TiCo4Al3 (space group P4/mmm), -2.4% biaxial strain in the (110) plane / PET-OMat-S (machine-learned potential) / E_strained − E_unstrained: 14.62 meV/atom / mean in-plane stress σ_∥ (positive = tensile): -8.551 GPa
BaTiO3 (space group Amm2), +3.6% shear strain between [001] and [010] / rigid-ion Morse (force field) (remark: doubtful) / E_strained − E_unstrained: 2.523 meV/atom / stress in shear: 1.757 GPa
monoclinic HgMgS2 (space group Cm, No. 8), biaxially strained by -2% in the (001) plane / PBEsol / E_strained − E_unstrained: 3.858 meV/atom / mean in-plane stress σ_∥ (positive = tensile): -1.265 GPa
Nb2MnIn (space group P4/mmm), -1.5% biaxial strain in the (001) plane, other dimensions held / MACE-MPA-0 (machine-learned potential) / E_strained − E_unstrained: 8.208 meV/atom / mean in-plane stress σ_∥ (positive = tensile): -5.215 GPa
La2NiO4 (space group I4/mmm), +3% uniaxial strain along [001] / r2SCAN (remark: not the ground state; doubtful: two programs disagree under PBEsol) / E_strained − E_unstrained: 7.670 meV/atom
tetragonal AuV (space group P4/mmm, No. 123), ε_[001] = +1.5%, uniaxial / SevenNet-l3i5 (machine-learned potential) / E_strained − E_unstrained: 0.783 meV/atom / uniaxial tensile stress (negative in compression): 1.110 GPa
tetragonal GaIn4N5 (space group I-4, No. 82), +2.4% (001) biaxial strain, out-of-plane dimension fixed / GFN1-xTB (tight binding) / E_strained − E_unstrained: 9.924 meV/atom / mean in-plane stress σ_∥ (positive = tensile): 3.873 GPa
monoclinic PdTcO4 (space group P21/c, No. 14), biaxially strained by +1.5% in the (001) plane / MACE-MPA-0 (machine-learned potential) / E_strained − E_unstrained: 3.122 meV/atom / mean in-plane stress σ_∥ (positive = tensile): 2.834 GPa
monoclinic SnHgCu2S3Te (space group Cm, No. 8), +3.6% [001]/[010] shear strain / PET-OMat-S (machine-learned potential) / E_strained − E_unstrained: 2.278 meV/atom / stress in shear: 0.856 GPa
rhombohedral Al2MgO4 (space group R3m, No. 160), ε_[11-20] = -3.6%, uniaxial / PET-OMat-S (machine-learned potential) / E_strained − E_unstrained: 11.23 meV/atom / uniaxial tensile stress (negative in compression): -10.51 GPa
Pb5MgSe3Te3 (space group P3m1), -3% biaxial strain in the (11-20) plane / PBEsol / E_strained − E_unstrained: 15.48 meV/atom / mean in-plane stress σ_∥ (positive = tensile): -2.905 GPa
cubic CoFe3N4 (space group P-43m, No. 215), +1.5% (001) biaxial strain, out-of-plane dimension fixed / PET-OMat-S (machine-learned potential) / E_strained − E_unstrained: 6.928 meV/atom / mean in-plane stress σ_∥ (positive = tensile): 7.578 GPa
rhombohedral Ag2AuPt (space group R-3m, No. 166), ε_[0001] = -1.2%, uniaxial / r2SCAN (remark: doubtful) / E_strained − E_unstrained: 1.219 meV/atom
rhombohedral ZnCd3S2Te2 (space group R3m, No. 160), biaxially strained by +0.5% in the (0001) plane / Stillinger-Weber (force field) / E_strained − E_unstrained: 0.415 meV/atom / mean in-plane stress σ_∥ (positive = tensile): 0.480 GPa
monoclinic AlGa2P3 (space group Cm, No. 8), biaxially strained by +1% in the (010) plane / PET-OMAD-S (machine-learned potential) / E_strained − E_unstrained: 2.086 meV/atom / mean in-plane stress σ_∥ (positive = tensile): 1.629 GPa
trigonal AlIn3Sc2N6 (space group P3m1, No. 156), biaxially strained by +1.2% in the (0001) plane / PBEsol / E_strained − E_unstrained: 4.301 meV/atom / mean in-plane stress σ_∥ (positive = tensile): 5.235 GPa